Simulation summary

β-Si3N4(0001) with 6.0 F and 6.0 NH per nm², recoil ejection of H from the surface, kick 50° from the outward normal at a random open azimuth to the H atom, which has 1 H-N bond to the surface and lies 0.45 Å below the highest atom, 1.50 nm² cell at 0 K, one trajectory after a recoil of 7.674 eV by r²SCAN molecular dynamics -> H kinetic energy perpendicular to the surface at 2.5 fs 1.15 eV, H kinetic energy perpendicular to the surface at 14.07 fs 0.03 eV, H kinetic energy perpendicular to the surface at 23.62 fs 0.35 eV, H kinetic energy perpendicular to the surface at 29.57 fs 0.46 eV, H kinetic energy perpendicular to the surface at 34.5 fs 0.58 eV, H kinetic energy perpendicular to the surface at 39.26 fs 0.58 eV